Compound	Space group	Case	Functional	Result
ScAlN2	P-6m2	-	DFT-PBE	lowest optical-branch frequency at the BZ center (negative for an imaginary mode) -153.2 cm⁻¹
hexagonal AlBN₂	P6̄m2, No. 187	-	PBE+D4	lowest optical-branch frequency at the BZ center (negative for an imaginary mode) -49.26 cm⁻¹
tetragonal SnCdS₂	P4/mmm, No. 123	+3% uniaxial strain along [100], other dimensions held	PET-OMAD-S (machine-learned potential)	lowest optical-branch frequency at the BZ center (negative for an imaginary mode) 44.35 cm⁻¹
hexagonal La₂SSe₂	P6̄m2, No. 187	+2.4% biaxial strain in the (10-10) plane, other dimensions held	PET-MAD-S 1.6+D3(BJ) (machine-learned potential)	lowest optical-branch frequency at the BZ center (negative for an imaginary mode) -58.37 cm⁻¹
wurtzite AlSb	-	-	DFT-r2SCAN	lowest optical-branch frequency at the BZ center (negative for an imaginary mode) 51.10 cm⁻¹
Co2Ni2GeSi3	Pm	-	MACE-MPA-0 (machine-learned potential)	lowest optical-branch frequency at the BZ center (negative for an imaginary mode) 133.9 cm⁻¹
monoclinic TaWNbP₃	Cm, No. 8	-	PET-OMAD-S (machine-learned potential)	lowest optical-branch frequency at the BZ center (negative for an imaginary mode) 113.2 cm⁻¹
cubic MoCo₂Ge	Fm3̄m, No. 225	-	DFT-PBEsol	lowest optical-branch frequency at the BZ center (negative for an imaginary mode) -71.04 cm⁻¹
orthorhombic ordered Ta₀.₅Nb₀.₅O₂	Cmmm, No. 65	-	DFT-PBEsol	lowest optical-branch frequency at the BZ center (negative for an imaginary mode) 103.1 cm⁻¹
cubic LuYOsAu	F4̄3m, No. 216	-	DFT-PBEsol	lowest optical-branch frequency at the BZ center (negative for an imaginary mode) 84.92 cm⁻¹
tetragonal Gd₂O₂Te	I4/mmm, No. 139	-	DFT-PBEsol	lowest optical-branch frequency at the BZ center (negative for an imaginary mode) 69.92 cm⁻¹
rhombohedral ordered PbS₀.₅Se₀.₅	R3̄m, No. 166	+1.5% biaxial strain in the (0001) plane	DFT-PBEsol	lowest optical-branch frequency at the BZ center (negative for an imaginary mode) 42.72 cm⁻¹
trigonal PbGe₇	P3m1, No. 156	-	GFN1-xTB (tight binding)	lowest optical-branch frequency at the BZ center (negative for an imaginary mode) 27.78 cm⁻¹
orthorhombic ordered Sc₀.₅In₀.₅N	Pmn2₁, No. 31	+2.4% uniaxial strain along [001], other dimensions held	r2SCAN+D3(BJ)	lowest optical-branch frequency at the BZ center (negative for an imaginary mode) 97.62 cm⁻¹; relative permittivity ε_r (electronic contribution, averaged over directions) 6.399; static refractive index n(0) averaged over directions 2.530
1T-PtSe₂	P3̄m1, No. 164	+3% biaxial strain in the (0001) plane, other dimensions held	DFT (LDA)	lowest optical-branch frequency at the BZ center (negative for an imaginary mode) 160.3 cm⁻¹
La2Co2I	P-6m2	-	DFT-PBE	lowest optical-branch frequency at the BZ center (negative for an imaginary mode) 47.80 cm⁻¹
Pb2CO2	I-4m2	-	MACE-MPA-0+D3(BJ) (machine-learned potential)	lowest optical-branch frequency at the BZ center (negative for an imaginary mode) 28.84 cm⁻¹
orthorhombic TiTaN	Cmmm, No. 65	-	PET-OMat-S (machine-learned potential)	lowest optical-branch frequency at the BZ center (negative for an imaginary mode) 67.65 cm⁻¹
orthorhombic Cu₅NiSn₂	Amm2, No. 38	-	PET-OMat-S (machine-learned potential)	lowest optical-branch frequency at the BZ center (negative for an imaginary mode) 79.43 cm⁻¹
hexagonal ZnSiN₂	P6̄m2, No. 187	-	vdW-DF	lowest optical-branch frequency at the BZ center (negative for an imaginary mode) -257.8 cm⁻¹
orthorhombic ordered Hf₀.₅Ti₀.₅N	Pmmn, No. 59	-	DFT-PBE	lowest optical-branch frequency at the BZ center (negative for an imaginary mode) 146.8 cm⁻¹
hexagonal ThGa₂	P6/mmm, No. 191	-0.75% biaxial strain in the (0001) plane	DFT-PBEsol	lowest optical-branch frequency at the BZ center (negative for an imaginary mode) 36.73 cm⁻¹
tetragonal NaAgO	P4/mmm, No. 123	-	SevenNet-l3i5 (machine-learned potential)	lowest optical-branch frequency at the BZ center (negative for an imaginary mode) 121.0 cm⁻¹
trigonal ordered ZnSe₀.₅Te₀.₅	P3m1, No. 156	+3% shear strain between [11-20] and [1-100]	PET-OMAD-S (machine-learned potential)	lowest optical-branch frequency at the BZ center (negative for an imaginary mode) 43.99 cm⁻¹
tetragonal TlGaF₄	I4̄m2, No. 119	-	DFT-r2SCAN	lowest optical-branch frequency at the BZ center (negative for an imaginary mode) -44.01 cm⁻¹; relative permittivity ε_r (electronic contribution, averaged over directions) 2.528; static refractive index n(0) averaged over directions 1.590; birefringence (n_e − n_o) 0.044
HfTiS4	P-3m1	+1.2% uniaxial strain along [0001]	r2SCAN+rVV10	lowest optical-branch frequency at the BZ center (negative for an imaginary mode) 29.22 cm⁻¹
HfTaN2	P-6m2	+1.5% uniaxial strain along [0001], other dimensions held	PET-OMAD-S (machine-learned potential)	lowest optical-branch frequency at the BZ center (negative for an imaginary mode) 107.0 cm⁻¹
rhombohedral ordered CdS₀.₅Se₀.₅	R3̄m, No. 166	-	PET-MAD-S 1.6 (machine-learned potential)	lowest optical-branch frequency at the BZ center (negative for an imaginary mode) 56.92 cm⁻¹
hexagonal ordered LuIn₀.₅Ga₀.₅O₃	P6̄m2, No. 187	-	DFT-PBE	lowest optical-branch frequency at the BZ center (negative for an imaginary mode) -55.94 cm⁻¹; relative permittivity ε_r (electronic contribution, averaged over directions) 4.221
orthorhombic NiSi	Pnma, No. 62	at 5 GPa	DFT-PBEsol	lowest optical-branch frequency at the BZ center (negative for an imaginary mode) 162.7 cm⁻¹
L10 NiCu	P4/mmm, No. 123	-1.6% biaxial strain in the (001) plane	DFT-PBEsol	lowest optical-branch frequency at the BZ center (negative for an imaginary mode) 193.6 cm⁻¹
dhcp Al	P6₃/mmc, No. 194	+1.5% shear strain between [1-100] and [11-20]	DFT-PBE	lowest optical-branch frequency at the BZ center (negative for an imaginary mode) 79.59 cm⁻¹